Relaxed structures from a DFT study of the reaction Ti(CH3)Cl3* → Ti(CH2)Cl3* + H* on Al-terminated γ-TiAl(110) precovered with 3.7 CH3CH(CH2)CH3 per nm²

They can include metastable forms and reference structures, such as a clean host or a free molecule. Learned potentials proposed many of the starting structures, and made any amorphous part.

A slab (Al48C20H45Ti36), relaxed in rev-vdW-DF2 with the first 48 atoms held:
149
Lattice="12.1905 0 0 -4.0635 11.2331 0 0 0 27.5" pbc="T T F"
Al 0 1.404 6
Al 4.064 1.404 6
Al 8.127 1.404 6
Al 0 4.212 6
Al 4.064 4.212 6
Al 8.127 4.212 6
Al 0 7.021 6
Al 4.064 7.021 6
Al 8.127 7.021 6
Al 0 9.829 6
Al 4.064 9.829 6
Al 8.127 9.829 6
Ti 2.032 0 7.404
Ti 6.095 0 7.404
Ti 10.159 0 7.404
Ti 2.032 2.808 7.404
Ti 6.095 2.808 7.404
Ti 10.159 2.808 7.404
Ti -2.032 5.617 7.404
Ti 2.032 5.617 7.404
Ti 6.095 5.617 7.404
Ti -2.032 8.425 7.404
Ti 2.032 8.425 7.404
Ti 6.095 8.425 7.404
Al 0 1.404 8.808
Al 4.064 1.404 8.808
Al 8.127 1.404 8.808
Al 0 4.212 8.808
Al 4.064 4.212 8.808
Al 8.127 4.212 8.808
Al 0 7.021 8.808
Al 4.064 7.021 8.808
Al 8.127 7.021 8.808
Al 0 9.829 8.808
Al 4.064 9.829 8.808
Al 8.127 9.829 8.808
Ti 2.032 0 10.212
Ti 6.095 0 10.212
Ti 10.159 0 10.212
Ti 2.032 2.808 10.212
Ti 6.095 2.808 10.212
Ti 10.159 2.808 10.212
Ti -2.032 5.617 10.212
Ti 2.032 5.617 10.212
Ti 6.095 5.617 10.212
Ti -2.032 8.425 10.212
Ti 2.032 8.425 10.212
Ti 6.095 8.425 10.212
Al 0.004 1.377 11.636
Al 4.059 1.414 11.618
Al 8.134 1.416 11.624
Al 0.001 4.215 11.623
Al 4.053 4.208 11.631
Al 8.137 4.198 11.608
Al 0.002 7.036 11.594
Al 4.061 7.016 11.613
Al 0.006 9.835 11.645
Al 4.061 9.834 11.649
Al 8.12 9.819 11.62
Al 8.124 7.022 11.651
Ti 6.098 0.025 13.042
Ti 1.984 2.788 13.035
Ti -2.022 5.628 12.983
Ti 2.017 5.623 13.006
Ti 6.093 5.607 13.027
Ti -2.031 8.43 13.028
Ti 2.041 8.434 13.039
Ti 6.078 8.418 13.035
Ti -2.016 11.221 13.023
Ti 6.089 11.228 13.05
Ti 6.085 2.818 13.05
Ti 10.233 2.781 13.052
Al 4.023 1.43 14.335
Al 8.147 1.43 14.331
Al 8.189 4.168 14.301
Al 4.067 6.998 14.32
Al -0.016 7.064 14.272
Al 8.111 9.791 14.32
Al 4.004 4.209 14.365
Al -0.037 1.337 14.73
Al 0.056 4.27 14.659
Al 8.133 7.024 14.663
Al 3.78 9.8 14.79
Al 0.294 9.866 14.803
H 2.046 6.37 16.433
H 8.321 5.282 16.557
C 8.158 6.381 16.597
H 1.208 0.437 16.716
C 0.352 1.14 16.714
H 4.791 1.269 16.721
C -0.089 4.594 16.654
H 4.811 7.367 16.741
C 4.117 10.108 16.747
H 9.836 1.815 16.824
H -0.685 5.515 16.788
C -0.221 9.795 16.754
H -1.301 10.034 16.781
H 5.171 10.428 16.813
H -0.743 3.774 16.991
H 7.136 6.498 17.001
H -2.022 7.035 17.036
H -0.155 8.722 17.022
H 3.52 11.014 16.978
H 0.764 2.096 17.079
H 1.934 3.959 17.146
H 8.667 9.055 17.115
H 7.036 10.883 17.268
C 1.177 4.679 17.523
C 1.795 6.074 17.464
C 9.193 6.977 17.56
C 11.464 0.615 17.675
C 4.362 0.892 17.669
H 3.288 1.143 17.687
C 4.878 7.903 17.706
H 2.847 8.608 17.666
H 1.601 10.432 17.712
C 10.26 1.552 17.808
H 5.898 8.312 17.768
C 3.857 9.032 17.813
C 0.521 10.619 17.82
H 1.084 6.821 17.862
C 8.818 8.392 17.985
H 2.712 6.128 18.068
H 10.549 2.488 18.31
H 9.462 1.09 18.408
H 4.857 1.455 18.477
H 9.685 5.073 18.52
H 4.757 7.156 18.507
H 7.887 8.391 18.575
H -2.58 8.834 18.607
C 9.372 6.091 18.799
C 0.883 4.326 18.987
H -3.327 10.912 19.01
C 12.046 0.331 19.067
H 0.467 3.315 19.085
C 3.917 9.631 19.226
C 0.118 10.173 19.232
H 3.218 10.474 19.338
H 0.152 5.034 19.411
H 8.422 6.014 19.353
H 0.288 9.094 19.372
H 4.932 10.006 19.439
H -0.951 10.374 19.411
H -2.059 6.506 19.482
H 0.165 1.268 19.556
H 1.8 4.377 19.598
H 7.239 11.078 19.721
H 3.668 8.878 19.991
H 0.693 10.711 20.003
